First-principles data

Calculations on tetragonal CoMg2Sc2 (space group I4/mmm) with DFT (r2SCAN) (remark: metallic, and in good metals electrons carry most of the heat) yield a bulk over shear modulus of 1.39, a longitudinal sound speed of 5.99 km/s, a transverse sound speed of 3.63 km/s, a mean sound speed of 4.01 km/s, a Debye temperature of 438 K and a minimum lattice thermal conductivity of 0.99 W/(m K).
With DFT (r2SCAN), we obtain for cubic Zn2Nb (space group Fd-3m) (remark: metallic, and in good metals electrons carry most of the heat) a bulk over shear modulus of 1.62, a longitudinal sound speed of 5.82 km/s, a transverse sound speed of 3.39 km/s, a mean sound speed of 3.76 km/s, a Debye temperature of 456 K and a minimum lattice thermal conductivity of 1.2 W/(m K).
With DFT (r2SCAN), we obtain for orthorhombic PtRhMoTa (space group Pmmm) (remark: metallic, and in good metals electrons carry most of the heat) a bulk over shear modulus of 1.92, a longitudinal sound speed of 5.50 km/s, a transverse sound speed of 3.05 km/s, a mean sound speed of 3.40 km/s, a Debye temperature of 408 K and a minimum lattice thermal conductivity of 1.0 W/(m K).
Calculations on K2Zn3O4 (space group C2/c) with DFT (r2SCAN) yield a bulk over shear modulus of 2.02, a longitudinal sound speed of 4.83 km/s, a transverse sound speed of 2.64 km/s, a mean sound speed of 2.94 km/s, a Debye temperature of 359 K and a minimum lattice thermal conductivity of 0.95 W/(m K).
Calculations on tetragonal Ru3CrTi4 (space group P4/mmm) with DFT (r2SCAN) (remark: metallic, and in good metals electrons carry most of the heat) yield a bulk over shear modulus of 1.87, a longitudinal sound speed of 6.54 km/s, a transverse sound speed of 3.65 km/s, a mean sound speed of 4.06 km/s, a Debye temperature of 497 K and a minimum lattice thermal conductivity of 1.3 W/(m K).
With r2SCAN+U, we obtain for monoclinic NiFe2P2O8 (space group P2_1/c) a bulk over shear modulus of 2.15, a longitudinal sound speed of 6.36 km/s, a transverse sound speed of 3.41 km/s, a mean sound speed of 3.81 km/s, a Debye temperature of 504 K and a minimum lattice thermal conductivity of 1.4 W/(m K).
With DFT (r2SCAN), we obtain for cubic InCu4Sb (space group F-43m) (remark: metallic, and in good metals electrons carry most of the heat) a bulk over shear modulus of 4.30, a longitudinal sound speed of 4.01 km/s, a transverse sound speed of 1.69 km/s, a mean sound speed of 1.91 km/s, a Debye temperature of 229 K and a minimum lattice thermal conductivity of 0.67 W/(m K).
With DFT (r2SCAN), we obtain for tetragonal Al4Ni15Hf (space group P4/mmm) (remark: metallic, and in good metals electrons carry most of the heat) a bulk over shear modulus of 2.01, a longitudinal sound speed of 6.24 km/s, a transverse sound speed of 3.41 km/s, a mean sound speed of 3.81 km/s, a Debye temperature of 505 K and a minimum lattice thermal conductivity of 1.4 W/(m K).